Simulation summary

ZrWN2 (space group P-6), -1.5% biaxial strain in the (10-10) plane, other dimensions held by MACE-MPA-0 (machine-learned potential) -> strain energy 8.557 meV per atom, average in-plane stress (tensile positive) -8.489 GPa
W3MoTeSe7 (space group Pm), (001)-plane biaxial strain: -1.5% by MACE-MPA-0+D3(BJ) (machine-learned potential) -> strain energy 6.729 meV per atom, average in-plane stress (tensile positive) -3.464 GPa
Cd2InAl3O8 (space group Cm), +4.5% (001) biaxial strain, out-of-plane dimension fixed by PBEsol -> strain energy 48.84 meV per atom, average in-plane stress (tensile positive) 14.03 GPa
ordered Sn0.0625Ge0.0625Si0.875 (space group P-42m), under uniaxial strain of -3% in the [100] direction by PET-MAD-S 1.6 (machine-learned potential) -> strain energy 5.508 meV per atom, uniaxial stress (tension positive) -2.752 GPa
Al2GaP2As (space group P3m1), (10-10)-plane biaxial strain: +3% by GFN1-xTB (tight binding) -> strain energy 14.40 meV per atom, average in-plane stress (tensile positive) 3.457 GPa
ScAlN2 (space group Pna21), -2.25% biaxial strain in the (100) plane, other dimensions held by PBEsol -> strain energy 13.06 meV per atom, average in-plane stress (tensile positive) -8.118 GPa
Mg2GeO4 (space group P-3m1), +0.5% biaxial strain in the (0001) plane by rigid-ion Morse (force field) -> strain energy 0.358 meV per atom, average in-plane stress (tensile positive) 0.982 GPa
clausthalite (PbSe), under uniaxial strain of -3% in the [111] direction by GFN1-xTB (tight binding) -> strain energy 3.501 meV per atom, uniaxial stress (tension positive) -1.391 GPa
ordered NiGe0.5Si0.5 (space group Pmc2_1), (001)-plane biaxial strain: +2.4% by MACE-MPA-0 (machine-learned potential) -> strain energy 8.023 meV per atom, average in-plane stress (tensile positive) 4.030 GPa
MoSeTe, sheet, +3% uniaxial strain along a shortest lattice vector by PET-OMAD-S (machine-learned potential) -> strain energy 8.277 meV per atom, in-plane uniaxial stress (+ tensile, − compressive) 2.663 N/m
Cd4MnS5 (space group R3m), -3% (0001) biaxial strain, out-of-plane dimension fixed by PET-OMat-S (machine-learned potential) -> strain energy 18.77 meV per atom, average in-plane stress (tensile positive) -4.210 GPa
ordered Ta0.5Nb0.5Co2 (space group P-6m2), (0001)-plane biaxial strain: -1.6% by PET-OMat-S (machine-learned potential) -> strain energy 8.823 meV per atom, average in-plane stress (tensile positive) -7.145 GPa
SrIn2Ag (space group P4/mmm), +1.5% uniaxial strain along [100] by PBE (remark: doubtful) -> strain energy 1.024 meV per atom
Pt4Pd2Si3 (space group Amm2), under +3.38% shear between [010] and [100] by PET-MAD-S 1.6 (machine-learned potential) -> strain energy 2.971 meV per atom, shear stress 1.939 GPa
Hf3ZrO8 (space group P-42m), -1% uniaxial strain along [001] by PBE -> strain energy 1.012 meV per atom, uniaxial stress (tension positive) -2.815 GPa
Fe6PtPd5 (space group P4/mmm), under uniaxial strain of -1.6% in the [100] direction by EAM (force field) -> strain energy 1.681 meV per atom, uniaxial stress (tension positive) -2.611 GPa
Sr3Zr3In2N2 (space group P-4m2), +2.4% (001) biaxial strain, out-of-plane dimension fixed by PET-OMat-S (machine-learned potential) -> strain energy 12.10 meV per atom, average in-plane stress (tensile positive) 3.325 GPa
cubic KTaO3, (001)-plane biaxial strain: -1.6% by PBEsol -> strain energy 11.29 meV per atom, average in-plane stress (tensile positive) -8.906 GPa
orthorhombic CaTiO3 (space group Pnma), +1% uniaxial strain along [001] by PBEsol -> strain energy 0.790 meV per atom, uniaxial stress (tension positive) 2.450 GPa
ordered Sn0.2Si0.8C (space group R3m), under +2.25% shear between [1-100] and [0001] by PET-MAD-S 1.6+D3(BJ) (machine-learned potential) -> strain energy 2.118 meV per atom, shear stress 2.726 GPa
L10 CuNi (space group P4/mmm), under uniaxial strain of +2% in the [100] direction by PET-MAD-S 1.6 (machine-learned potential) -> strain energy 2.397 meV per atom, uniaxial stress (tension positive) 3.392 GPa
MnFePtNi (space group Pmm2), (001)-plane biaxial strain: -1.5% by MACE-MPA-0 (machine-learned potential) -> strain energy 6.663 meV per atom, average in-plane stress (tensile positive) -5.395 GPa
CdZn5S5Se (space group P3m1), (11-20)-plane biaxial strain: +2% by PBE -> strain energy 5.923 meV per atom, average in-plane stress (tensile positive) 2.283 GPa
cubic AlN (space group F-43m), under uniaxial strain of +2.4% in the [111] direction by PW91 -> strain energy 7.768 meV per atom, uniaxial stress (tension positive) 9.631 GPa